Calculated properties

[DFT (PBEsol)] FeIrO4 (I41md), Mn substituting for Fe, 1 in 4: density of states within about 0.4 eV of the Fermi level = 0.505 states/eV per atom, spin polarisation near the Fermi level = 4.57 %, net spin moment of the cell = 1.049 μB, largest spin moment on one atom = 2.232 μB
[DFT-LDA] Rb3O4F (No. 139), (110) slab, 11.4 Å film: density of states within about 0.2 eV of the Fermi level = 1.326 states/eV per atom